DFT results

PtAl<sub>4</sub>Si (P4/mmm, #123)
functional: r²SCAN
density of states within about 0.4 eV of the Fermi level: 0.265 states/eV per atom

Hf<sub>4</sub>FeIr<sub>3</sub> (I4/mmm, #139)
functional: GGA-PBEsol
density of states within about 0.4 eV of the Fermi level: 0.693 states/eV per atom
spin polarisation near the Fermi level: 10.25 %
largest spin moment on one atom: 1.425 μB

NbWMoS<sub>6</sub> (P3m1, #156), neutral S self-interstitial, supercell of 36 atoms
functional: rev-vdW-DF2
remark: doubtful: the cell, or its vacuum, may be too small for this result
density of states within about 0.4 eV of the Fermi level: 0.295 states/eV per atom

Sn<sub>3</sub>Ge<sub>4</sub> (P-1, #2), Tl-for-Sn substitution (site 3 of 3), site fraction 1/12
functional: BEEF-vdW
density of states within about 0.4 eV of the Fermi level: 0.137 states/eV per atom

Nb<sub>8</sub>RhCo<sub>2</sub>Sb<sub>4</sub> (I-42m, #121)
functional: LDA
density of states within about 0.4 eV of the Fermi level: 0.805 states/eV per atom

Zr<sub>2</sub>RuGe<sub>2</sub> (P4/mbm, #127)
functional: HSE
density of states within about 0.4 eV of the Fermi level: 0.286 states/eV per atom

Sr5Al5Sn (P-6m2), neutral Sr vacancy (16-fold site), 44-atom cell
functional: HSE
density of states within about 0.4 eV of the Fermi level: 0.382 states/eV per atom

Rh<sub>2</sub>Cu (P-3m1, #164)
functional: r2SCAN+rVV10
density of states within about 0.4 eV of the Fermi level: 1.134 states/eV per atom

In2CuAu3Sn3 (P3m1), Zn substituting for In (4-fold site), 1 in 8
functional: vdW-DF-C09
density of states within about 0.4 eV of the Fermi level: 0.355 states/eV per atom

ZrTi<sub>3</sub>N<sub>2</sub> (Amm2, #38), neutral Ti antisite on the Zr site, supercell of 24 atoms
functional: BEEF-vdW
density of states within about 0.4 eV of the Fermi level: 0.560 states/eV per atom

Sr<sub>4</sub>Mg<sub>3</sub> (Cmmm, #65), Cd-for-Mg substitution, site fraction 1/12
functional: GGA-PBEsol
density of states within about 0.4 eV of the Fermi level: 1.069 states/eV per atom

Mg<sub>2</sub>Ni<sub>3</sub>As (R-3m, #166), Cu-for-Ni substitution, site fraction 1/12
functional: GGA-PBEsol
density of states within about 0.4 eV of the Fermi level: 0.498 states/eV per atom

Zr<sub>2</sub>CuGe<sub>4</sub> (Cmcm, #63), Si-for-Ge substitution (site 3 of 4), 6.25% Si doping
functional: r2SCAN+rVV10
density of states within about 0.4 eV of the Fermi level: 0.300 states/eV per atom

Nb2C (P-3m1), Y substituting for Nb, 1 in 18
functional: r2SCAN+D3(BJ)-ATM
density of states within about 0.4 eV of the Fermi level: 0.485 states/eV per atom

Heusler NbRu<sub>2</sub>Al
functional: BLYP
density of states within about 0.4 eV of the Fermi level: 0.138 states/eV per atom

Nb<sub>2</sub>Pt<sub>9</sub>Au (P4/mmm, #123), neutral Pt monovacancy (site 4 of 4), supercell of 24 atoms
functional: r²SCAN
density of states within about 0.4 eV of the Fermi level: 0.474 states/eV per atom

Nb2SSeTe2 (P3m1)
functional: r2SCAN+rVV10
remark: doubtful: the cell's symmetry or starting geometry may have kept it from a lower structure
density of states within about 0.4 eV of the Fermi level: 0.678 states/eV per atom

ZrTi<sub>2</sub>TaN<sub>4</sub> (P2/m, #10), Pb-for-Zr substitution, site fraction 1/4
functional: r²SCAN
density of states within about 0.4 eV of the Fermi level: 0.403 states/eV per atom

UNi<sub>4</sub>Sn (F-43m, #216)
functional: LDA
density of states within about 0.4 eV of the Fermi level: 1.925 states/eV per atom
largest spin moment on one atom: 0.002 μB

Ca<sub>2</sub>IrNiO<sub>6</sub> (C2/m, #12), Ru-for-Ir substitution, site fraction 1/4
functional: GGA-PBEsol
density of states within about 0.4 eV of the Fermi level: 0.547 states/eV per atom
spin polarisation near the Fermi level: -18.31 %
net spin moment of the cell: 4.919 μB
largest spin moment on one atom: 1.208 μB

InAu2Sb (Cm)
functional: HSE
remark: doubtful
density of states within about 0.4 eV of the Fermi level: 0.287 states/eV per atom

MgY<sub>2</sub>Ga<sub>2</sub> (P4/mbm, #127)
functional: SG4
density of states within about 0.4 eV of the Fermi level: 0.735 states/eV per atom

C15 CaPd2 (Fd-3m), Na substituting for Ca, 25% Na
functional: LDA
density of states within about 0.4 eV of the Fermi level: 0.486 states/eV per atom

PdRhRu<sub>12</sub> (P2/m, #10)
functional: LDA
density of states within about 0.4 eV of the Fermi level: 1.097 states/eV per atom